Computed values

Q: What does r²SCAN + T-matrix and Boltzmann transport give for an interstitial Mg atom in α-alumina (charge state +2, free-carrier scattering neglected, defect concentration 1 × 10²⁰ cm⁻³, directionally averaged) (remark: this method missed its lab check on dopants that give free carriers; the defect's scattering is probably a little low)?
A: The lattice thermal conductivity at 300 K with defect scattering from force-constant changes only (defect mass neglected) is 32.4 W m-1 K-1.

Q: What does rev-vdW-DF2 give for a layer of NH$_2$ adsorbed on the silicon-terminated (021) face of C49-TiSi$_2$ (indexed with a < c < b) (lateral cell area: 1.36 nm²)?
A: The Φ at 7.4 adsorbates per nm² is 3.23 eV and the Bader net charge per adsorbed species (mean) at 7.4/nm² is -0.76 e.